Simulation summary

| Compound | System | Theory | Remark | E_slab+ads − E_slab − E_ads,free [eV] |
|---|---|---|---|---|
| HNMe2 adsorbed on bare W(110) | coverage 0.88 per nm², intact | vdW-DF2 | the same calculation in r2SCAN+rVV10 missed its lab check | -1.04 |